α-quartz SiO2 (P3221), Ge on Si's site next to S on O's site, charge +1, spin 1/2, about C1 symmetry, nucleus: Ge with 3 O at 1.70 to 1.72 Å and 1 S at 2.25 Å, part of the defect, 2.25 Å from the atom with the most spin by DD-PBE0 on HSE06 geometries → ⁷³Ge quadrupolar coupling constant -47.4 MHz, atomic spin population (Voronoi partitioning) -0.003 electrons